Simulation summary

Sn on B's site in h-BN (space group P63/mmc) was studied in HSE, where its nearest-neighbour distance d_NN of Sn (neighbour: N), charge +1 equals 1.91 Å, its Sn displacement from the ideal lattice site, charge state +1 equals 1.16 Å, its nearest-neighbour distance d_NN of Sn (neighbour: N), charge 0 equals 1.96 Å, its Sn displacement from the ideal lattice site, charge state 0 equals 0.98 Å, its nearest-neighbour distance d_NN of Sn (neighbour: N), charge -1 equals 2.05 Å and its Sn displacement from the ideal lattice site, charge state -1 equals 0.85 Å.